First-principles data

In-Ga-Zn oxide (amorphous, 4:2:3 metal atomic ratio), In atom (bonded to 6 O at 2.13 to 2.38 Å), non-defective cell, melt-quench realization 4 by LAK on r2SCAN geometries (remark: such values missed their lab check, which had only other elements; a learned potential made the glass) -> ¹¹⁵In quadrupole coupling C_Q (eQV_zz/h) 232 MHz